formula & symmetry & case & functional & remark & result \\
\hline
monoclinic Ga$_{2}$Al$_{6}$As$_{5}$Sb$_{3}$ & No. 8 & - & r2SCAN & - & lattice parameter a 7.176 Å; b 4.143 Å; lattice parameter c 27.24 Å \\
YGe3 & Cmcm & - & MACE-MPA-0 (machine-learned potential) & - & formation energy from the elements -0.5 eV/atom \\
orthorhombic Ta$_{5}$WRu$_{6}$ & No. 71 & - & r2SCAN & - & lattice parameter a 4.290 Å; b 6.931 Å; lattice parameter c 12.58 Å; mass density 15.05 g/cm³; ⟨d$_{NN}$⟩ 2.644 Å; mean Ta–neighbor distance (8 nearest neighbors) 2.716 Å \\
orthorhombic SnSb$_{3}$ & No. 25 & substitutional Bi impurity at the Sb site (next to 2 Sb and 4 Sn), 1/24 substitution & AM05 & doubtful: the cells may differ in a second way, such as a distortion that only some of them made, so their differences needn't come from the stated change & DOS within ~0.4 eV of E$_{F}$ 0.476 states/eV per atom \\
monoclinic CdZn$_{5}$SSe$_{5}$ & No. 8 & neutral Zn-site vacancy (site 4 of 5), 36-atom cell, μ$_{i}$ = μ$_{i}$(pure element) & SevenNet-0 (machine-learned potential) & - & formation enthalpy 2.4 eV \\
CoPd & - & (10-10) film, about 9 Å thick ({211} on the underlying cubic axes) & PBEsol & - & electron work function 4.9 eV \\
A15 W & - & La substitutional (12-fold site), doped with 3.12% lanthanum & MGGAC & - & DOS within ~0.4 eV of E$_{F}$ 0.515 states/eV per atom \\
monoclinic Hf$_{3}$Zr$_{2}$S$_{2}$Se$_{8}$ & No. 8 & - & r2SCAN+D3(BJ) & - & formation energy from the elements -1.6 eV/atom \\
trigonal Ba$_{2}$MgSn$_{6}$(10$\bar{1}$0) surface & No. 164 & 12.0 Å thick film & r2SCAN+rVV10+SOC & doubtful: it includes the strain energy of another functional's geometry & surface energy σ 0.6 J m-2 \\
cubic PbNbF$_{6}$ & No. 225 & substitutional vanadium impurity at the Nb site, 1/4 substitution & r2SCAN & - & average distance from the impurity site to the 6 nearest atoms 1.942 Å \\
HfZrAsP & R3m & (11-20) surface, 3.7 Å film & PET-OMat-S (machine-learned potential) & - & surface energy σ 1.4 J m-2 \\
tetragonal SrCa$_{2}$Au(1 1 0) surface & No. 99 & 8.0 Å thick film & PBEsol & - & DOS within ~0.2 eV of E$_{F}$ 0.944 states/eV per atom \\